{"formula": "orthorhombic Nb2NiRu", "sg": "Pmma, #51", "case": "periodic 4/4 multilayer", "xc": "r²SCAN", "average nearest-neighbor distance around Ni (CN = 14) [angstrom]": 2.850}
{"formula": "orthorhombic Ti4Cu3Ni3", "sg": "Cmmm, #65", "case": "periodic 1/1 multilayer", "xc": "GGA-PBEsol", "average nearest-neighbor distance around Ni (CN = 14) [angstrom]": 2.728}